Simulation summary

CaMgCd<sub>2</sub>O<sub>4</sub> (space group Cmmm) | DFT-r2SCAN | energy of mixing from CaMg3O4 and CaCd3O4 in the Cmmm structure: 26.63 meV/atom